Calculated properties

compound  symmetry  system  functional  result
rhombohedral KNbO3  R3m  -  HSE06  calculated minimum vertical band gap 4.884 eV; arithmetic mean of the Voigt and Reuss shear moduli 36.92 GPa; Hill-averaged Young's modulus 100.1 GPa; second-order elastic constant C11 225.4 GPa; second-order elastic constant C12 80.48 GPa; second-order elastic constant C13 51.49 GPa
hexagonal Mn5Ge3  -  +2.4% biaxial strain in the (0001) plane  GGA-PBEsol  mean atomic volume 13.6 Å3/atom
Sc2MnRh3  P-3m1  -  PET-OMat-S (machine-learned potential)  formation energy from the elements -0.75 eV/atom
MnRhAsO  Pmmn  spins up-down-up-down  HSE06  calculated electronic band gap 0.00 eV
BaTi2SnO6  P4/mmm  -  GGA-PBEsol  formation energy from the elements -2.79 eV/atom
InHSe  P-1  -  r2SCAN+D3(BJ)  bulk modulus 13 GPa
CuMoO4  P4/nbm  -  PET-OMat-S (machine-learned potential)  lowest zone-center optical phonon frequency (negative if imaginary) -206.5 cm^-1
W3NbSe8  P-6m2  -  LDA+SOC  D(E) averaged from about 0.4 eV below to about 0.4 eV above E_F 0.251 states/eV per atom